First-principles data

Cs2NiO2(O2) (space group C2/m, monoclinic) by r2SCAN+U → magnetic moment 0.00 μB per atom
K2BaMo2O8 (space group R-3m) by r2SCAN+rVV10 → magnetic moment 0.00 μB per atom